{"formula": "C3 Hf2 Ti1(10-10) surface", "sg": "P-3m1", "case": "film thickness 5.6 Å", "xc": "GGA-PBE", "density of states within about 0.2 eV of the Fermi level [states/eV per atom]": 0.530}
{"formula": "ordered Zr0.5Ti0.5Ge", "sg": "R-3m", "xc": "GGA-PBE", "density of states within about 0.2 eV of the Fermi level [states/eV per atom]": 0.272, "mean Fermi velocity [10⁵ m/s]": 3.694}
{"formula": "NbSiC2", "sg": "P63mc", "case": "(10-10) surface, 5.5 Å film", "xc": "GGA-PBEsol", "density of states within about 0.2 eV of the Fermi level [states/eV per atom]": 0.475}
{"formula": "C1 N1 Zr2(100) surface", "sg": "P4/nmm", "case": "film thickness 9.8 Å", "xc": "GGA-PBEsol", "density of states within about 0.2 eV of the Fermi level [states/eV per atom]": 0.390}